MnNbC2 in P63/mmc, (10-10) surface, 12.2 Å film by DFT-PBEsol (remark: doubtful) => ⟨dNN⟩ 2.031 Å, height difference between the highest and lowest nuclei in the film 10.90 Å, shortest interatomic distance 1.951 Å
δ′-NNb, (10-10) surface plane, 7.8 Å thick film by DFT-PBE => ⟨dNN⟩ 2.156 Å, height difference between the highest and lowest nuclei in the film 6.447 Å, shortest interatomic distance 2.127 Å
AlAs5Ga2In2 in #160, (11-20) surface plane, 8.4 Å thick film by DFT-PBE => ⟨dNN⟩ 2.522 Å, height difference between the highest and lowest nuclei in the film 7.274 Å, shortest interatomic distance 2.456 Å
In, (001)-oriented film, roughly 13 Å in thickness, outermost In sites occupied by Mo by DFT-PBE => ⟨dNN⟩ 2.805 Å, thickness between the outermost atoms 9.305 Å, distance from a substituted site to the nearest host atom in the film 2.715 Å
GePb in #216, (110) surface plane, 18.2 Å thick film by DFT-PBE => ⟨dNN⟩ 2.776 Å, height difference between the highest and lowest nuclei in the film 16.56 Å, shortest interatomic distance 2.751 Å
Ag2O, (111) film, about 8 Å thick, with Se for the outermost O by DFT (LDA) => ⟨dNN⟩ 2.093 Å, thickness between the outermost atoms 8.236 Å, distance from a substituted site to the nearest host atom in the film 2.405 Å
AgCrTe2 in #164, (11-20) surface plane, 4.2 Å thick film by DFT-PBEsol => ⟨dNN⟩ 2.684 Å, height difference between the highest and lowest nuclei in the film 2.757 Å, shortest interatomic distance 2.634 Å
Ga2NAs in P3m1, (11-20) surface, 7.1 Å film by DFT-r2SCAN => ⟨dNN⟩ 2.031 Å, height difference between the highest and lowest nuclei in the film 6.627 Å, shortest interatomic distance 1.864 Å